When tetragonal (P42/nmc) HfO2 with Mg on 3.12% of the cation sites and Mo on 3.12% of the cation sites (stress-free, one quasi-random Hf30MgMoO64 cell) is calculated with DFT-r2SCAN (remark: not checked against measurements; the tetragonal cell is distorted, and is tetragonal only on average; the cell is held, and may deform if free), the orientationally averaged ε∞ is 4.75.
When tetragonal (P42/nmc) ZrO2 with Ge on 6.25% of the cation sites and Sn on 6.25% of the cation sites (stress-free, one quasi-random Zr28Ge2Sn2O64 cell) is calculated with r2SCAN+rVV10 (remark: not checked against measurements; the cell is held, and may deform if free), the orientationally averaged ε∞ is 4.98.
When tetragonal (P42/nmc) Hf0.5Zr0.5O2 with Ho on 18.8% of the cation sites and compensating vacancies on 4.69% of the O sites (stress-free, one quasi-random Hf13Zr13Ho6O61 cell) is calculated with DFT-HSE06 (remark: not checked against measurements; the tetragonal cell is distorted, and is tetragonal only on average; nearer to cubic than to tetragonal), the orientationally averaged ε∞ is 4.42.
We ran DFT-PBEsol on monoclinic (P21/c) HfO2 with Ba on 3.12% of the cation sites and Mo on 3.12% of the cation sites (stress-free, one quasi-random Hf30BaMoO64 cell) (remark: not checked against measurements) and found that its orientationally averaged ε∞ is 5.16.
When tetragonal (P42/nmc) HfO2 with Al on 9.38% of the cation sites and P on 9.38% of the cation sites (stress-free, one quasi-random Hf26Al3P3O64 cell) is calculated with DFT-PBEsol (remark: not checked against measurements; the tetragonal cell is distorted, and is tetragonal only on average; the cell is held, and may deform if free), the orientationally averaged ε∞ is 4.79.
When tetragonal (P42/nmc) HfO2 with Ba on 6.25% of the cation sites and W on 6.25% of the cation sites (stress-free, one quasi-random Hf28Ba2W2O64 cell) is calculated with DFT-PBEsol (remark: not checked against measurements; the tetragonal cell is distorted, and is tetragonal only on average), the orientationally averaged ε∞ is 5.23.
When monoclinic (P21/c) Hf0.25Zr0.75O2 with Ti on 6.25% of the cation sites (stress-free, one quasi-random Zr23Hf7Ti2O64 cell) is calculated with r2SCAN+rVV10 (remark: not checked against measurements), the orientationally averaged ε∞ is 4.93.
When P42/nmc Ce:ZrO₂ (12.5% Ce on the cation sublattice, dopants filling adjacent (100) cation planes in sequence, indexed in the polar-phase cell) (Zr₂₈Ce₄O₆₄ supercell, cell shape and volume relaxed to zero stress) is calculated with DFT-HSE06 (remark: not checked against measurements), the orientationally averaged ε∞ is 4.86.
We ran DFT-PBEsol on polar orthorhombic (Pca21) HfO2 with Y on 3.12% of the cation sites and P on 3.12% of the cation sites (stress-free, one quasi-random Hf30YPO64 cell) (remark: not checked against measurements) and found that its orientationally averaged ε∞ is 5.04.
When polar orthorhombic (Pca21) Hf0.25Zr0.75O2 with Y on 6.25% of the cation sites and compensating vacancies on 1.56% of the O sites (stress-free, one quasi-random Zr23Hf7Y2O63 cell) is calculated with DFT-HSE06 (remark: not checked against measurements), the orientationally averaged ε∞ is 4.55.
We ran DFT-PBEsol on t-phase (P42/nmc) HfO₂ with Al and Y dopants on 3.12% and 3.12% of the cation sites and compensating vacancies on 1.56% of the O sublattice (stress-free, Hf₃₀AlYO₆₃ SQS supercell, one configuration) (remark: not checked against measurements; the tetragonal cell is distorted, and is tetragonal only on average) and found that its orientationally averaged ε∞ is 5.02.
When polar orthorhombic (Pca21) ZrO2 with Al on 12.5% of the cation sites and compensating vacancies on 3.12% of the O sites, with the dopants filling adjacent cation planes in turn, normal to the polar phase's c axis (stress-free, Zr28Al4O62 cell) is calculated with r2SCAN+rVV10 (remark: not checked against measurements; the polar phase is strongly distorted), the orientationally averaged ε∞ is 4.79.
We ran DFT-r2SCAN on Eu-doped tetragonal (P42/nmc) ZrO₂ with Eu on 6.25% of cation sites and compensating vacancies on 1.56% of O sites (stress-free, Zr₃₀Eu₂O₆₃ SQS supercell, one configuration) (remark: not checked against measurements) and found that its orientationally averaged ε∞ is 5.03.
When t-phase HfO₂ (space group P42/nmc) with 6.25 cation% Ca and 12.5 cation% Ta (stress-free, Hf₂₆Ta₄Ca₂O₆₄ SQS supercell, one configuration) is calculated with DFT (LDA) (remark: not checked against measurements; the tetragonal cell is distorted, and is tetragonal only on average), the orientationally averaged ε∞ is 5.25.
We ran DFT-HSE06 on tetragonal (P42/nmc) HfO2 with Y on 3.12% of the cation sites and V on 3.12% of the cation sites (stress-free, one quasi-random Hf30YVO64 cell) (remark: not checked against measurements; the tetragonal cell is distorted, and is tetragonal only on average; the cell is held, and may deform if free) and found that its orientationally averaged ε∞ is 4.43.
We ran DFT-r2SCAN on t-phase HfO₂ (space group P42/nmc) with 3.12 cation% La and 3.12 cation% V (stress-free, Hf₃₀LaVO₆₄ SQS supercell, one configuration) (remark: not checked against measurements; the tetragonal cell is distorted, and is tetragonal only on average) and found that its orientationally averaged ε∞ is 4.75.
We ran DFT-HSE06 on P21/c Hf₀.₅Zr₀.₅O₂ with 3.12% of the cations replaced by Ba and 6.25% by Ta (stress-free, Zr₁₅Hf₁₄Ta₂BaO₆₄ SQS supercell, one configuration) (remark: not checked against measurements) and found that its orientationally averaged ε∞ is 4.44.
We ran DFT-PBEsol on polar orthorhombic (Pca21) Hf₀.₅Zr₀.₅O₂ with Y on 12.5% of the cation sites and Mo on 6.25% of the cation sites (stress-free, Hf₁₃Zr₁₃Y₄Mo₂O₆₄ SQS supercell, one configuration) (remark: not checked against measurements) and found that its orientationally averaged ε∞ is 5.44.
We ran DFT-PBEsol on Sn-doped tetragonal ZrO₂ (P42/nmc) with 6.25% of the cation sites substituted (film constrained in plane to the (111) net of the polar phase, biaxially strained by +2%, own lowest-energy orientation, alloy modeled by one Zr₃₀Sn₂O₆₄ SQS) (remark: not checked against measurements; the tetragonal cell is distorted, and is tetragonal only on average) and found that its orientationally averaged ε∞ is 5.46.
We ran DFT-r2SCAN on P21/c Hf₀.₅Zr₀.₅O₂ co-doped with 3.12% Sc on the cation sublattice and 1.56% H on the anion sublattice (stress-free, Zr₁₆Hf₁₅ScO₆₃H SQS supercell, one configuration) (remark: not checked against measurements) and found that its orientationally averaged ε∞ is 4.70.
We ran DFT-r2SCAN on monoclinic (P21/c) HfO2 with Ho on 6.25% of the cation sites and compensating vacancies on 1.56% of the O sites (stress-free, one quasi-random Hf30Ho2O63 cell) (remark: not checked against measurements) and found that its orientationally averaged ε∞ is 4.48.
We ran DFT (LDA) on t-phase Hf₀.₅Zr₀.₅O₂ (space group P42/nmc) with 6.25 cation% Ga and 6.25 cation% P (stress-free, Hf₁₄Zr₁₄Ga₂P₂O₆₄ SQS supercell, one configuration) (remark: not checked against measurements; the tetragonal cell is distorted, and is tetragonal only on average) and found that its orientationally averaged ε∞ is 5.13.
When t-phase ZrO₂ (space group P42/nmc) with 6.25 cation% Sr and 12.5 cation% Ta (stress-free, Zr₂₆Ta₄Sr₂O₆₄ SQS supercell, one configuration) is calculated with DFT-PBEsol (remark: not checked against measurements; the tetragonal cell is distorted, and is tetragonal only on average; the atoms moved further after the cell was relaxed, which leaves some stress), the orientationally averaged ε∞ is 5.43.
We ran DFT-HSE06 on polar orthorhombic (Pca21) HfO₂ with Sr on 3.12% of the cation sites and W on 3.12% of the cation sites (stress-free, Hf₃₀SrWO₆₄ SQS supercell, one configuration) (remark: not checked against measurements) and found that its orientationally averaged ε∞ is 4.44.